Task: estimate the LAK result for the Sr_{Ca} defect in infinite-layer CaCuO2 (1 in 8).
Answer: D(E) averaged from about 0.4 eV below to about 0.4 eV above EF 0.169 states/eV per atom

Measurements on SrF2 (Fm-3m) find an ionisation energy of 10.96 eV (printed as work function, Fermi energy plus half the gap).
Task: estimate the DFT (PBEsol) result for the (010) strontium fluoride surface (space group Pnma, #62) (3.8 Å film).
Answer: ionization potential 8.41 eV